Relaxed structures from a DFT study of an In vacancy near the interface of Al2O3 on In-terminated InP(001)

They can include metastable forms and reference structures, such as a clean host or a free molecule. Learned potentials proposed many of the starting structures, and made any amorphous part.

A periodic cell (Al58H2In55O98P48, charge -2, net moment 1 μB), relaxed in r2SCAN:
261
Lattice="11.8136 0 0 0 11.8136 0 0.3338 0.4991 31.6408" pbc="T T T"
In 6.45 5.721 0.014
In 0.503 0.131 0.092
O 7.894 10.842 0.109
In 8.983 3.056 0.159
In 2.761 3.314 0.243
In 11.491 6.308 0.174
In 6.069 0.035 0.437
In 8.926 9.232 0.936
In 2.939 9.088 1.015
P 4.52 4.758 1.556
P 7.413 1.777 1.708
P 10.287 4.648 1.701
P 1.545 1.715 1.83
P 1.356 7.407 1.846
P 7.313 7.487 1.778
P 10.647 10.781 1.878
P 4.555 10.638 2.051
In 8.964 0.307 3.237
In 11.822 3.197 3.212
In 5.896 3.276 3.167
In 3.062 6.071 3.242
In 8.845 6.089 3.278
In 0.051 9.108 3.342
In 2.974 0.331 3.413
In 5.98 8.991 3.403
P 1.549 4.616 4.706
P 10.364 7.577 4.727
P 7.504 10.571 4.709
P 4.541 1.781 4.76
P 10.372 1.775 4.768
P 7.383 4.633 4.756
P 4.423 7.574 4.8
P 1.558 10.554 4.811
In 5.995 0.229 6.225
In 11.842 0.241 6.237
In 0.074 6.12 6.202
In 8.931 9.08 6.245
In 3.008 3.184 6.264
In 8.879 3.191 6.274
In 5.948 6.117 6.275
In 3.016 9.096 6.315
P 1.532 1.695 7.712
P 7.456 1.678 7.734
P 4.478 4.641 7.746
P 10.401 4.667 7.695
P 1.519 7.592 7.715
P 7.427 7.622 7.699
P 4.527 10.568 7.716
P 10.384 10.57 7.706
In 3.021 0.204 9.214
In 5.982 3.15 9.235
In 11.845 3.161 9.205
In 3.016 6.143 9.219
In 8.919 6.151 9.182
In 11.851 9.087 9.194
In 6.047 9.15 9.269
In 8.855 11.946 9.279
P 4.455 1.714 10.671
P 10.364 1.698 10.662
P 1.506 4.672 10.657
P 7.459 4.673 10.656
P 4.489 7.627 10.653
P 10.375 7.624 10.67
P 1.505 10.557 10.66
P 7.271 10.719 10.797
In 2.991 3.195 12.148
In 5.978 6.159 12.141
In 8.82 9.163 12.059
In 11.84 0.229 12.159
In 8.856 3.136 12.195
In 11.846 6.149 12.174
In 3.042 9.136 12.168
P 4.626 10.761 13.226
P 7.271 1.609 13.381
P 1.494 1.76 13.616
P 10.377 4.646 13.63
P 4.492 4.658 13.601
P 7.476 7.623 13.634
P 1.512 7.652 13.62
P 10.308 10.563 13.611
In 5.904 9.29 14.825
In 3.11 11.973 14.803
In 8.811 0.382 14.959
In 6.027 3.103 14.977
In 3.006 6.137 15.039
In 8.919 6.089 15.149
In 11.748 9.055 15.093
In 11.819 3.189 15.164
P 1.414 10.759 16.332
P 4.621 1.476 16.408
P 4.616 7.642 16.385
P 7.255 10.779 16.429
P 10.361 1.641 16.626
P 7.396 4.578 16.62
P 1.558 4.7 16.575
P 10.469 7.464 16.724
In 2.945 9.124 17.411
In 8.775 9.134 17.493
In 3.031 2.918 17.611
In 6.29 6.45 17.916
In 0.298 0.438 18.124
In 8.818 3.002 18.127
In 6.019 0.368 18.376
In 0.435 6.162 18.405
O 1.486 7.935 18.359
O 7.289 8.098 18.596
O 1.488 2.02 18.767
O 7.744 1.409 19.131
O 4.403 3.297 19.146
H 9.577 4.027 19.304
O 2.647 10.141 19.299
O 8.592 10.23 19.352
O 3.341 5.974 19.661
Al 1.291 8.993 19.728
O 4.303 0.66 19.755
O 5.588 10.202 19.823
O 0.658 4.594 19.892
O 6.037 5.819 19.949
Al 7.105 9.286 19.899
Al 4.567 4.809 19.969
O 11.397 9.338 19.996
O 11.503 11.782 20.073
Al 1.083 2.916 20.21
Al 10.068 10.644 20.297
Al 3.953 10.822 20.301
O 11.682 6.944 20.634
Al 4.336 2.217 20.715
Al 7.918 1.412 20.929
O 11.38 2.459 21.009
O 6.207 2.17 21.123
Al 3.039 6.793 21.127
O 2.224 8.316 21.096
O 2.549 2.919 21.216
O 9.489 0.451 21.324
Al 0.395 5.488 21.374
O 7.123 8.224 21.38
Al 6.154 6.707 21.511
Al 10.928 8.336 21.494
O 4.709 4.013 21.572
O 9.534 9.556 21.612
O 8.486 3.053 21.698
Al 11.34 0.773 21.752
O 3.143 10.638 21.986
Al 10.215 3.245 22.124
Al 6.647 3.671 22.108
O 2.062 5.635 22.127
O 4.491 6.899 22.132
O 7.261 11.951 22.132
O 4.225 1.179 22.339
O 10.874 4.88 22.389
O 1.192 0.891 22.541
O 6.869 5.438 22.545
Al 3.022 4.06 22.569
O 9.816 7.387 22.637
Al 2.119 9.246 22.616
Al 8.423 8.569 22.67
O 0.299 9.05 22.682
Al 5.905 1.073 22.785
Al 8.908 11.514 22.99
Al 2.813 12.129 22.98
O 10.804 11.471 23.206
O 10.92 2.323 23.468
O 6.44 2.679 23.567
Al 10.192 6.008 23.632
O 1.566 3.708 23.759
O 2.839 8.093 23.786
Al 0.967 2.029 23.942
O 4.097 4.732 23.865
O 8.492 9.984 23.858
Al 3.772 6.55 23.952
O 7.561 7.704 24.025
Al 11.725 10.222 23.974
O 8.762 1.106 24.151
Al 7.165 6.015 24.238
O 1.737 10.322 24.244
O 8.874 5.191 24.446
O 2.736 1.208 24.539
O 6.083 0.431 24.574
O 11.661 6.345 24.594
Al 7.26 1.736 24.785
Al 1.128 5.085 24.858
O 5.262 6.839 24.852
Al 10.226 1.637 25.093
Al 2.351 8.961 25.25
Al 8.128 8.956 25.284
O 12.013 1.413 25.41
Al 4.98 4.536 25.378
O 6.719 4.761 25.417
O 2.559 5.939 25.383
O 10.947 9.561 25.41
O 6.313 9.566 25.58
O 9.398 7.59 25.764
Al 8.448 4.128 25.898
Al 11.313 7.754 25.869
O 10.143 3.314 25.992
Al 5.364 8.16 26.043
Al 6.035 11.244 26.043
Al 3.645 1.377 26.05
O 4.562 2.948 26.124
O 7.755 2.494 26.239
O 0.992 4.266 26.447
O 1.195 8.304 26.385
O 3.684 8.737 26.366
O 9.683 0.463 26.489
O 4.523 11.799 26.738
O 8.543 9.725 26.893
Al 10.224 10.516 26.879
Al 0.716 0.962 26.991
O 4.459 5.311 27.003
Al 2.576 5.074 27.134
Al 11.369 3.578 27.244
O 11.054 6.523 27.2
Al 9.289 6.64 27.241
O 6.519 7.452 27.242
O 12.029 11.161 27.24
O 2.355 1.425 27.306
O 8.598 5.047 27.441
O 6.895 12.077 27.402
Al 8.38 1.287 27.587
Al 2.558 8.071 27.749
Al 4.777 3.628 27.887
O 11.506 1.98 28.044
O 1.888 6.409 28.108
Al 7.619 8.862 28.248
Al 5.517 6.317 28.262
O 3.036 3.779 28.362
O 10.776 9.42 28.416
O 4.116 7.528 28.547
Al 5.356 12.142 28.532
O 4.856 2.055 28.617
O 6.119 4.617 28.643
Al 12.049 6.123 28.563
O 6.043 9.682 28.617
O 8.806 7.475 28.659
O 8.515 2.675 28.754
O 11.643 4.418 28.823
Al 0.379 10.354 28.773
Al 3.037 1.907 28.939
Al 7.848 4.255 28.913
O 1.97 9.509 28.859
O 9.194 12.128 29.037
O 3.658 11.928 29.335
Al 10.651 1.21 29.425
Al 5.141 8.545 29.569
Al 9.976 8.402 29.678
O 11.437 7.104 29.81
O 8.44 9.546 29.752
O 6.097 7.087 29.925
O 11.778 11.696 29.904
Al 2.995 10.489 29.979
Al 8.029 11.214 30
O 6.425 12.02 30.019
O 1.714 2.139 30.14
Al 0.554 3.487 30.181
O 8.107 4.837 30.613
O 10.894 2.478 30.725
O 4.146 9.361 30.718
H 4.258 3.003 30.859
O 1.275 4.737 31.19
O 10.358 8.462 31.425
O 2.098 10.829 31.441

A periodic cell (Al58H2In55O98P48, charge -2, net moment 1 μB), relaxed in r2SCAN:
261
Lattice="11.8136 0 0 0 11.8136 0 0.3338 0.4991 31.6408" pbc="T T T"
In 6.447 5.723 0.018
In 0.501 0.136 0.093
O 7.885 10.846 0.112
In 8.98 3.06 0.162
In 2.756 3.319 0.249
In 11.487 6.313 0.178
In 6.061 0.044 0.436
In 8.92 9.237 0.936
In 2.933 9.096 1.019
P 4.51 4.769 1.56
P 7.401 1.788 1.709
P 10.276 4.659 1.705
P 1.532 1.725 1.835
P 7.302 7.497 1.778
P 1.345 7.42 1.851
P 10.637 10.792 1.876
P 4.543 10.654 2.052
In 8.954 0.32 3.234
In 11.808 3.208 3.216
In 5.882 3.284 3.172
In 3.049 6.084 3.246
In 8.832 6.102 3.281
In 0.038 9.121 3.345
In 2.962 0.345 3.42
In 5.966 9.003 3.4
P 1.532 4.632 4.705
P 10.347 7.594 4.733
P 7.495 10.581 4.704
P 4.531 1.79 4.769
P 10.349 1.792 4.77
P 7.365 4.654 4.758
P 4.404 7.599 4.8
P 1.535 10.573 4.816
In 5.993 0.231 6.226
In 11.823 0.266 6.243
In 11.872 6.135 6.204
In 8.914 9.099 6.249
In 2.989 3.201 6.264
In 8.857 3.211 6.276
In 5.923 6.135 6.273
In 2.993 9.119 6.318
P 1.515 1.711 7.707
P 7.407 1.723 7.736
P 4.46 4.664 7.733
P 10.378 4.688 7.697
P 1.494 7.616 7.717
P 7.412 7.639 7.709
P 4.484 10.613 7.719
P 10.362 10.587 7.723
In 8.877 0.256 9.241
In 11.845 3.188 9.193
In 2.985 6.143 9.204
In 8.892 6.151 9.199
In 5.922 9.115 9.223
In 11.851 9.117 9.214
In 3.054 0.329 9.265
In 5.857 3.127 9.277
P 7.44 4.646 10.64
P 1.536 10.576 10.649
P 10.392 1.715 10.681
P 1.508 4.669 10.659
P 4.47 7.595 10.671
P 10.378 7.62 10.674
P 7.435 10.541 10.679
P 4.625 1.554 10.795
In 3.065 3.124 12.025
In 5.993 6.127 12.143
In 11.87 0.212 12.162
In 8.853 3.14 12.195
In 11.864 6.132 12.178
In 3.043 9.136 12.171
In 8.892 9.083 12.187
P 4.691 10.696 13.23
P 7.32 1.563 13.384
P 1.543 1.755 13.578
P 4.494 4.615 13.568
P 10.4 4.622 13.631
P 1.532 7.634 13.624
P 7.479 7.57 13.677
P 10.351 10.559 13.65
In 3.163 11.974 14.764
In 6.032 3.072 14.948
In 5.905 9.237 14.87
In 8.842 0.376 14.992
In 3.031 6.096 15.022
In 11.859 3.153 15.145
In 11.791 9.032 15.119
In 8.953 6.045 15.171
P 1.472 10.75 16.318
P 4.645 1.457 16.405
P 4.624 7.587 16.41
P 7.275 10.752 16.437
P 10.405 1.622 16.639
P 7.412 4.534 16.612
P 1.577 4.676 16.566
P 10.492 7.442 16.735
In 2.971 9.101 17.419
In 8.795 9.11 17.501
In 3.05 2.898 17.607
In 6.322 6.412 17.919
In 0.341 0.408 18.128
In 8.842 2.976 18.128
In 6.038 0.342 18.379
In 0.462 6.139 18.4
O 1.498 7.921 18.358
O 7.304 8.072 18.597
O 1.511 2.004 18.772
O 7.759 1.391 19.132
O 4.413 3.284 19.146
H 9.587 4.013 19.304
O 2.652 10.129 19.301
O 8.6 10.212 19.356
O 3.346 5.96 19.664
Al 1.297 8.976 19.729
O 4.318 0.646 19.755
O 5.595 10.182 19.819
O 0.668 4.581 19.892
Al 7.113 9.266 19.896
Al 4.573 4.796 19.971
O 6.046 5.8 19.952
O 11.403 9.324 19.993
O 11.517 11.767 20.074
Al 1.096 2.903 20.211
Al 10.077 10.633 20.298
Al 3.961 10.809 20.301
O 11.7 6.936 20.64
Al 4.348 2.203 20.715
Al 7.929 1.401 20.93
O 11.392 2.447 21.01
O 6.218 2.159 21.122
Al 3.047 6.782 21.129
O 2.236 8.307 21.097
O 2.56 2.909 21.22
O 9.5 0.44 21.323
Al 0.405 5.477 21.375
O 7.132 8.21 21.38
Al 6.162 6.695 21.512
Al 10.938 8.325 21.496
O 4.719 4.002 21.574
O 9.546 9.546 21.616
Al 11.352 0.761 21.75
O 8.496 3.042 21.697
O 3.151 10.63 21.986
Al 10.225 3.234 22.123
Al 6.655 3.661 22.108
O 2.072 5.625 22.13
O 4.5 6.89 22.133
O 7.271 11.942 22.133
O 4.235 1.168 22.34
O 10.882 4.87 22.388
O 1.201 0.882 22.543
O 6.878 5.427 22.546
Al 3.032 4.049 22.572
O 9.822 7.377 22.637
Al 2.127 9.238 22.616
Al 8.432 8.56 22.671
O 0.308 9.043 22.683
Al 5.915 1.063 22.786
Al 8.918 11.506 22.991
Al 2.821 12.121 22.982
O 10.813 11.463 23.207
O 10.928 2.317 23.471
O 6.45 2.67 23.566
Al 10.201 5.997 23.631
O 1.574 3.7 23.761
O 2.846 8.085 23.787
Al 0.973 2.021 23.943
O 4.104 4.726 23.866
O 8.499 9.976 23.858
Al 3.777 6.542 23.951
O 7.565 7.697 24.025
Al 11.733 10.215 23.975
O 8.771 1.098 24.152
Al 7.176 6.006 24.238
O 1.746 10.316 24.244
O 8.881 5.184 24.448
O 2.743 1.204 24.54
O 6.091 0.424 24.575
O 11.666 6.337 24.596
Al 7.269 1.728 24.785
Al 1.134 5.078 24.859
O 5.264 6.83 24.857
Al 10.233 1.633 25.096
Al 2.357 8.954 25.25
Al 8.13 8.951 25.284
O 12.019 1.407 25.413
Al 4.985 4.542 25.383
O 6.725 4.757 25.419
O 2.565 5.933 25.384
O 10.952 9.556 25.411
O 6.315 9.561 25.581
O 9.4 7.587 25.765
Al 8.453 4.124 25.901
Al 11.316 7.749 25.87
O 10.148 3.31 25.994
Al 5.366 8.155 26.044
Al 6.039 11.24 26.046
Al 3.648 1.379 26.053
O 4.565 2.95 26.128
O 7.761 2.489 26.239
O 0.996 4.263 26.45
O 1.199 8.299 26.385
O 3.688 8.732 26.369
O 9.687 0.46 26.493
O 4.526 11.799 26.739
O 8.544 9.723 26.893
Al 10.227 10.513 26.88
Al 0.719 0.96 26.995
O 4.461 5.313 27.009
Al 2.578 5.073 27.137
Al 11.372 3.577 27.247
O 11.056 6.522 27.203
Al 9.291 6.639 27.244
O 6.519 7.451 27.246
O 12.033 11.159 27.242
O 2.357 1.426 27.307
O 8.601 5.046 27.443
O 6.898 12.075 27.404
Al 8.382 1.285 27.59
Al 2.56 8.07 27.752
Al 4.778 3.629 27.89
O 11.509 1.979 28.047
O 1.889 6.409 28.111
Al 7.619 8.862 28.249
Al 5.517 6.318 28.268
O 3.038 3.78 28.367
O 10.776 9.422 28.419
Al 5.355 12.143 28.532
O 4.857 2.055 28.62
O 6.12 4.618 28.647
Al 12.05 6.124 28.568
O 4.115 7.529 28.553
O 6.043 9.683 28.618
O 8.806 7.475 28.661
O 8.516 2.675 28.755
O 11.643 4.418 28.826
Al 0.38 10.354 28.777
Al 3.037 1.908 28.941
Al 7.85 4.256 28.916
O 1.97 9.508 28.861
O 9.192 12.13 29.042
O 3.657 11.929 29.335
Al 10.649 1.212 29.427
Al 5.141 8.547 29.574
Al 9.975 8.405 29.68
O 11.437 7.107 29.813
O 8.438 9.548 29.753
O 6.097 7.089 29.929
O 11.777 11.698 29.906
Al 2.994 10.491 29.98
Al 8.025 11.215 30.002
O 6.422 12.022 30.019
O 1.714 2.141 30.143
Al 0.553 3.489 30.185
O 8.106 4.84 30.615
O 10.893 2.481 30.728
O 4.146 9.364 30.723
H 4.257 3.003 30.872
O 1.271 4.741 31.194
O 10.353 8.465 31.428
O 2.095 10.834 31.44

A periodic cell (Al58H2In55O98P48, charge -2, net moment 1 μB), relaxed in r2SCAN:
261
Lattice="11.8136 0 0 0 11.8136 0 0.3338 0.4991 31.6408" pbc="T T T"
In 6.47 5.75 0.016
In 0.525 0.162 0.091
O 7.925 10.875 0.106
In 9.011 3.098 0.168
In 11.506 6.359 0.181
In 2.781 3.366 0.254
In 6.107 0.077 0.445
In 8.967 9.28 0.95
In 2.971 9.136 1.033
P 4.544 4.81 1.581
P 7.445 1.825 1.731
P 10.316 4.697 1.72
P 1.571 1.76 1.839
P 7.348 7.534 1.785
P 1.38 7.458 1.869
P 10.682 10.832 1.899
P 4.587 10.694 2.069
In 0.056 3.258 3.233
In 5.935 3.341 3.193
In 9.012 0.37 3.263
In 3.1 6.137 3.273
In 8.884 6.155 3.301
In 3.012 0.401 3.434
In 6.027 9.048 3.416
In 0.094 9.171 3.374
P 1.591 4.681 4.741
P 7.554 10.629 4.736
P 10.426 1.835 4.8
P 4.577 1.853 4.795
P 7.412 4.72 4.793
P 10.401 7.647 4.767
P 4.468 7.651 4.831
P 1.6 10.628 4.845
In 6.036 0.283 6.233
In 0.136 6.207 6.24
In 0.098 0.327 6.296
In 3.065 3.278 6.315
In 8.931 3.276 6.277
In 5.996 6.219 6.333
In 3.069 9.182 6.35
In 8.988 9.164 6.294
P 7.479 1.765 7.728
P 10.447 4.746 7.709
P 1.632 1.76 7.779
P 4.509 4.765 7.812
P 1.579 7.686 7.757
P 7.462 7.754 7.785
P 10.464 10.631 7.776
P 4.571 10.666 7.771
In 8.951 0.298 9.233
In 6.003 3.232 9.236
In 0.126 3.272 9.202
In 8.99 6.248 9.197
In 3.087 0.275 9.343
In 3.101 6.326 9.325
In 0.196 9.21 9.3
In 5.98 9.204 9.361
P 10.472 1.759 10.645
P 7.494 4.755 10.628
P 1.579 4.771 10.664
P 10.465 7.7 10.677
P 4.679 1.71 10.816
P 1.723 10.56 10.848
P 7.438 10.782 10.834
P 4.481 7.83 10.887
P 6.087 0.339 12.13
In 3.024 3.236 12.108
In 8.968 3.25 12.067
In 11.928 0.254 12.151
In 0.132 6.239 12.19
In 6.027 6.219 12.153
In 8.928 9.109 12.16
In 3.377 9.49 12.849
P 7.404 1.682 13.372
P 1.481 1.861 13.584
P 4.511 4.691 13.58
P 10.432 4.675 13.599
P 10.402 10.565 13.623
P 7.576 7.562 13.669
P 1.597 7.709 13.696
In 2.968 11.823 14.53
In 5.746 9.144 14.572
In 5.868 3.059 14.996
In 8.828 12.028 15.008
In 3.001 6.105 15.088
In 11.806 3.192 15.16
In 8.959 6.022 15.169
In 11.767 9.001 15.167
P 4.527 1.295 16.28
P 7.13 10.645 16.301
P 1.4 10.756 16.34
P 4.629 7.584 16.406
P 10.33 1.61 16.587
P 7.373 4.488 16.57
P 1.567 4.633 16.592
P 10.452 7.412 16.759
In 2.952 9.104 17.384
In 8.704 9.074 17.433
In 3.016 2.786 17.572
In 6.267 6.377 17.9
In 0.266 0.38 18.112
In 8.772 2.931 18.103
O 1.485 7.906 18.331
In 5.995 12.091 18.314
In 0.461 6.12 18.409
O 7.277 8.024 18.588
O 1.457 1.965 18.757
O 7.697 1.337 19.099
O 4.376 3.24 19.104
H 9.531 3.957 19.277
O 2.644 10.103 19.283
O 8.568 10.187 19.296
O 3.303 5.923 19.648
O 4.294 0.619 19.717
Al 1.284 8.962 19.701
O 5.585 10.165 19.787
O 0.632 4.546 19.889
Al 4.53 4.755 19.935
O 6.012 5.752 19.933
Al 7.095 9.231 19.874
O 11.391 9.298 19.977
O 11.47 11.739 20.06
Al 1.063 2.87 20.199
Al 10.04 10.592 20.261
Al 3.945 10.785 20.282
O 11.675 6.902 20.625
Al 4.323 2.17 20.69
Al 7.885 1.365 20.904
O 11.359 2.414 21.003
O 6.187 2.137 21.103
Al 3.017 6.754 21.111
O 2.207 8.279 21.077
O 2.531 2.876 21.201
O 9.454 0.407 21.301
Al 0.378 5.446 21.368
O 7.1 8.178 21.362
O 4.683 3.972 21.544
Al 6.131 6.659 21.486
Al 10.917 8.298 21.472
O 9.505 9.499 21.565
Al 11.317 0.724 21.727
O 8.465 3.012 21.674
O 3.129 10.604 21.965
Al 10.193 3.207 22.112
Al 6.631 3.637 22.085
O 2.045 5.599 22.119
O 4.472 6.865 22.112
O 7.234 11.921 22.128
O 4.208 1.135 22.316
O 10.853 4.843 22.38
O 1.17 0.854 22.532
O 6.852 5.402 22.53
Al 3.011 4.023 22.553
O 9.806 7.355 22.628
Al 8.407 8.531 22.649
Al 2.102 9.213 22.594
O 0.281 9.022 22.666
Al 5.883 1.044 22.782
Al 8.885 11.495 22.978
Al 2.792 12.091 22.971
O 10.78 11.437 23.179
O 10.899 2.306 23.469
O 6.422 2.653 23.548
Al 10.183 5.977 23.623
O 1.554 3.678 23.748
O 4.087 4.705 23.847
O 2.825 8.066 23.77
O 8.485 9.953 23.83
Al 0.943 2.002 23.924
Al 3.758 6.523 23.931
O 7.548 7.678 24.016
Al 11.711 10.198 23.954
O 8.749 1.082 24.145
Al 7.155 5.987 24.221
O 1.727 10.299 24.221
O 8.861 5.168 24.438
O 2.73 1.18 24.527
O 6.069 0.416 24.575
O 11.649 6.318 24.588
Al 7.247 1.722 24.773
Al 1.12 5.059 24.846
O 5.245 6.815 24.838
Al 10.21 1.628 25.092
Al 2.342 8.94 25.232
Al 8.12 8.938 25.268
O 12 1.393 25.401
Al 4.963 4.533 25.371
O 6.705 4.744 25.41
O 2.552 5.914 25.369
O 10.94 9.549 25.4
O 6.304 9.552 25.569
O 9.389 7.577 25.755
Al 8.436 4.118 25.898
Al 11.304 7.737 25.858
Al 3.638 1.365 26.039
O 10.134 3.305 25.996
Al 5.355 8.143 26.024
Al 6.029 11.23 26.048
O 4.548 2.942 26.122
O 7.749 2.48 26.226
O 0.983 4.253 26.441
O 1.187 8.291 26.374
O 3.675 8.719 26.353
O 9.674 0.454 26.486
O 4.519 11.794 26.74
O 8.534 9.717 26.877
Al 10.219 10.508 26.869
Al 0.708 0.956 26.982
O 4.447 5.308 27.003
Al 2.564 5.066 27.128
Al 11.362 3.574 27.245
O 11.043 6.52 27.202
Al 9.278 6.639 27.24
O 6.503 7.448 27.237
O 12.023 11.155 27.235
O 2.348 1.417 27.297
O 8.584 5.047 27.437
O 6.892 12.068 27.407
Al 8.375 1.284 27.585
Al 2.55 8.068 27.744
Al 4.768 3.626 27.885
O 11.505 1.976 28.041
O 1.878 6.406 28.101
Al 7.607 8.868 28.24
Al 5.504 6.318 28.264
O 3.024 3.772 28.357
O 10.767 9.425 28.413
Al 5.354 12.139 28.536
O 4.851 2.054 28.62
O 6.108 4.62 28.647
Al 12.039 6.125 28.566
O 4.104 7.53 28.553
O 6.029 9.688 28.609
O 8.496 2.677 28.744
O 8.796 7.482 28.656
O 11.645 4.417 28.823
Al 0.371 10.357 28.773
Al 3.031 1.901 28.928
Al 7.839 4.259 28.914
O 1.961 9.507 28.862
O 9.198 12.138 29.039
O 3.653 11.926 29.331
Al 10.658 1.214 29.431
Al 5.133 8.551 29.569
Al 9.965 8.415 29.675
O 8.427 9.554 29.745
O 11.417 7.1 29.815
O 6.093 7.096 29.926
O 11.785 11.7 29.909
Al 2.987 10.49 29.981
Al 8.034 11.225 30
O 6.426 12.024 30.029
O 1.722 2.143 30.145
Al 0.57 3.5 30.183
O 8.117 4.852 30.611
O 10.906 2.492 30.728
O 4.145 9.368 30.724
H 4.278 3.081 30.856
O 1.286 4.756 31.188
O 10.383 8.516 31.415
O 2.111 10.852 31.452
